[HSE06@PBE] tetragonal ordered W0.5Mo0.5O3 (P4/n), under biaxial strain of +1.5% in the (001) plane, other dimensions fixed: calculated smallest direct gap = 1.778 eV
[HSE03] ordered Mg0.5Cd0.5Br2, isolated sheet: calculated smallest direct gap = 4.602 eV
[PBE] HfGeTi2O8 (P2), +2.4% biaxial strain in the (001) plane, other dimensions held: calculated smallest direct gap = 2.526 eV
[r2SCANh] tetragonal ordered Cd0.2Hg0.8Se (I-4m2): calculated smallest direct gap = 0.160 eV
[PBE0] W3MoSe7Te (Cm), +1.12% shear strain between [001] and [010]: calculated smallest direct gap = 2.334 eV
[HSE06@PBE] tetragonal Pb2HfSnO6 (P4/mmm), external pressure of 5 GPa: calculated smallest direct gap = 3.628 eV
[r2SCAN+SOC] PbSeO3, isolated sheet, -1.5% in-plane biaxial strain: calculated smallest direct gap = 4.229 eV
[LDA] In4Si3O12 (I-43d): calculated smallest direct gap = 1.357 eV
[LDA] hexagonal ordered W0.25Mo0.75O2 (P-6m2), uniaxial strain ∥ [1-100]: +2%: calculated smallest direct gap = 1.139 eV
[PBE0] Sn2SiGeO8 (P1), -1.6% biaxial strain in the (010) plane: calculated smallest direct gap = 5.044 eV
[PBEsol] 2H-SiC, from an initial WZ structure: calculated smallest direct gap = 3.848 eV; vs experiment: SiC (3C, F-43m): smallest direct gap 6.0 eV (298 K)
[PBEsol] In3GaPAs3 (Pmm2), -3% biaxial strain in the (001) plane, other dimensions held: calculated smallest direct gap = 0.210 eV